ZrMo2O8 (space group C2/c) by DFT-PBE => m_e* 1.65 m₀
BaCaHf2O6 (space group Amm2) by DFT-PBEsol => m_e* 0.65 m₀
InGaSSe, sheet, -1% biaxial strain in its plane by GLLB-SC => m_e* 0.25 m₀
MgHfO3 (space group I4/mcm) by DFT-PBE => m_e* 0.33 m₀
SiO₂ (space group Ima2) by DFT-PBEsol => m_e* 0.61 m₀ [measured: SiO2 (amorphous): electron mass 0.5 m_e (film, tunnelling effective mass, thermally grown thin oxide, Fowler-Nordheim tunnelling)]
Zn₄SiGe₃N₈ (space group P1), +2.4% strain applied along the [010] axis by r2SCAN+D3(BJ) => m_e* 0.24 m₀
InGa₃Al₂P₆ (space group Pm), +1% strain applied along the [010] axis by DFT (r2SCAN) => m_e* 0.35 m₀
Hf₃Zr₃Si₂O₁₆ (space group C2) by DFT-PBEsol (remark: doubtful) => m_e* 3.51 m₀
GeSi₂S₆ (space group C222) by DFT-PBE (remark: doubtful) => m_e* 0.27 m₀
Pb2ZrSnO6 (space group Amm2) by DFT-PBE => m_e* 0.32 m₀
CdSnO₃ (space group C2/m), biaxially strained by +2% in the (010) plane, cell otherwise fixed by DFT-PBEsol (remark: doubtful: the gap is so narrow that the bands may be inverted) => m_e* 0.10 m₀
wurtzite AlSb, ε_biax = -4.5% in the (0001) plane by GLLB-SC => m_e* 0.29 m₀ [measured: unstrained AlSb (F-43m): electron mass 0.3 m_e (mean value)]